Task: estimate the HSE result for nitrogen at the oxygen position adjacent to silicon at the indium position (NO–SiIn) in c-In2O3 (charge +1, spin 1/2, on the In site with 6 O at a mean 2.19 Å, about C1 symmetry, nucleus: In with 1 N at 2.12 Å and 4 O at 2.17 to 2.22 Å, 2.12 Å from the atom with the most spin) (remark: this charge is never the stable one; the sign means little, as η is near 1).
Answer: NQCC of ¹¹⁵In 305 MHz and asymmetry parameter of the electric-field-gradient (EFG) tensor 0.98